First-principles data

When Zn6PtNi5 [Cmmm, No. 65] is calculated with DFT-r2SCAN, the reflectivity at 450 nm is 46 %, the reflectivity at 550 nm is 57 %, the reflectivity at 633 nm is 61 % and the reflectivity at 650 nm is 61 %. When PtMg3Y3Ge2 [P-62m, No. 189] is calculated with DFT-r2SCAN, the reflectivity at 450 nm is 52 %, the reflectivity at 550 nm is 44 %, the reflectivity at 633 nm is 52 % and the reflectivity at 650 nm is 52 %. We ran DFT-r2SCAN on CaCuSi3 [I4mm] and found that its reflectivity at 450 nm is 59 %, its reflectivity at 550 nm is 57 %, its reflectivity at 633 nm is 55 % and its reflectivity at 650 nm is 55 %. When Sn4Zr2HfSb2 [C2, No. 5] is calculated with DFT-r2SCAN, the reflectivity at 450 nm is 58 %, the reflectivity at 550 nm is 60 %, the reflectivity at 633 nm is 59 % and the reflectivity at 650 nm is 59 %. When Nb3B2 [P4/mbm] is calculated with DFT-r2SCAN, the reflectivity at 450 nm is 53 %, the reflectivity at 550 nm is 54 %, the reflectivity at 633 nm is 55 % and the reflectivity at 650 nm is 55 %. When Cd2Au4Ca [I4/mmm, No. 139] is calculated with DFT-r2SCAN, the reflectivity at 450 nm is 66 %, the reflectivity at 550 nm is 75 %, the reflectivity at 633 nm is 71 % and the reflectivity at 650 nm is 70 %. We ran DFT-r2SCAN on Ga2Co3Y [P6/mmm, No. 191] and found that its reflectivity at 450 nm is 51 %, its reflectivity at 550 nm is 55 %, its reflectivity at 633 nm is 53 % and its reflectivity at 650 nm is 54 %. When TiMnPt2Ga2 [P-3m1] is calculated with DFT-r2SCAN, the reflectivity at 450 nm is 47 %, the reflectivity at 550 nm is 50 %, the reflectivity at 633 nm is 53 % and the reflectivity at 650 nm is 53 %.